C3 Cr1 Ta1 W2 in R3m; DFT (r2SCAN); unit-cell parameter a: 3.042 Å; c-axis length: 28.71 Å; density ρ: 13.79 g/cm³; average nearest-neighbour interatomic distance: 2.090 Å; shortest C nearest-neighbour distance: 1.929 Å; largest C–ligand distance in the first coordination shell: 2.276 Å
Mn1 Pt3 in P63/mmc, at the lattice parameters of MnFe3; DFT (r2SCAN); K_0: 426 GPa
Al1 Hf1 Mg1 O6 Sc1 in R3, at the lattice parameters of MgAlGaHfO6; DFT (r2SCAN); average nearest-neighbour interatomic distance: 1.933 Å; average distance from the Sc site to its 6 nearest neighbors: 2.078 Å
Ni4CuAl3 in Pmmm; DFT (r2SCAN); heat of formation: -0.51 eV/atom
Mo2 Re1 S4 Se2 in Cm, (001) in-plane biaxial strain of -1.5%; r²SCAN+D3(BJ); unit-cell parameter a: 12.40 Å; b-axis lattice constant: 3.190 Å; c-axis length: 9.668 Å; density ρ: 6.682 g/cm³; average nearest-neighbour interatomic distance: 2.412 Å; shortest Se nearest-neighbour distance: 2.525 Å
C18H8N4O2 in C2/m, at 1 GPa; DFT (r2SCAN) (remark: doubtful); average electron effective mass: 1.36 mₑ
Mn3 O6 W1 in R-3, under uniaxial strain of -1.5% in the [11-20] direction; rSCAN (remark: not the ground state; doubtful); harmonic mean of the directional hole effective masses: 2.179 mₑ
Co1 Cu3 in Pm-3m, moments at tetrahedral angles; DFT (r2SCAN); density of states N(E) averaged over approximately E_F ± 0.4 eV: 0.476 states/eV per atom; highest spin moment of any atom: 1.866 Bohr magnetons